First-principles data

r2SCAN meta-GGA gives ZnP2 in Pna21 (carriers: holes, per-atom: 0.05) a superconducting temperature with 0.05 holes per atom in r2SCAN of 9.2 K, a superconducting temperature by anisotropic theory with 0.05 holes per atom in r2SCAN of 9.5 K, an electron-phonon coupling λ with 0.05 holes per atom in r2SCAN of 0.73 and a logarithmic mean energy of the phonons that couple with 0.05 holes per atom in r2SCAN of 22.0 meV.

r2SCAN meta-GGA predicts that BaGaSiH in P3m1 (carriers: holes, per-atom: 0.05) has a superconducting temperature with 0.05 holes per atom in r2SCAN of 2.7 K, a superconducting temperature by anisotropic theory with 0.05 holes per atom in r2SCAN of 2.8 K, an electron-phonon coupling λ with 0.05 holes per atom in r2SCAN of 0.51 and a logarithmic mean energy of the phonons that couple with 0.05 holes per atom in r2SCAN of 23.1 meV.